According to HISS, a Si dangling bond with three N back-bonds plus an added F atom near the interface between Si3N4 and GaN(1-100) (d_int = 4.5 Å (in a-Si3N4, from interface #1)) (remark: one site in one model; shallow levels aren't counted; a lower structure may be missing) has a stable charge from the valence band maximum to the conduction band minimum of GaN of 0.00 e.